DFT results

compound, theory, remark, result
single Al atom on suspended 1H-MoS2 monolayer with a 21.8° 5-7 tilt grain boundary having Mo-Mo bonds, r2SCAN+rVV10, not checked against measurements; the top is a crossing of two electronic states; a trap on the path costs more to leave; assumes that the spin changes freely; leaving the opening costs more, "ΔE‡ for passage through the sheet, relative to the landing site 0.01 eV"
reaction IrCp(CO)* → Ir(Cp)* + CO* on Ir(111), RPBE//rev-vdW-DF2, -, "ETS − EIS, with the adsorbed reactant as initial state 0.04 eV"